DFT results

Hf₂SnS₆ (P-3m1)
functional: HSE06+D3
calculated band gap: 1.99 eV

Ga₂Al₂PSbAs₂ (Fmm2)
functional: WC
mean atomic volume: 23.6 A^3/atom

In₂GaAlSb₄ (P3m1)
functional: PET-OMAD-S (machine-learned potential)
mean atomic volume: 31.6 A^3/atom

Mn₃FeNi₂ (P4/mmm)
functional: MEAM (force field)
mean atomic volume: 11.8 A^3/atom